DFT results

tBuNH2 adsorbed on amorphous SiO2 with 4.1 OH per nm², non-dissociative adsorption, θ = 0.69 nm⁻² by RPBE-D3//r2SCAN+rVV10 (remark: the same calculation in r2SCAN+rVV10 missed its lab check; one small patch, and a learned potential made the glass; the surface is metastable, as it has a lower form; at best metastable, as a reacted form is lower in r2SCAN+rVV10) -> adsorption energy (negative if bound) -1.22 eV